Simulation summary

When La$_{23}$Mg$_{4}$Ni$_{7}$ (space group P6$_{3}$mc, #186) is calculated with r2SCAN, the average Bader volume of La is 31.1 Å³, the average Bader volume of Mg is 29.8 Å³ and the average Bader volume of Ni is 25.9 Å³.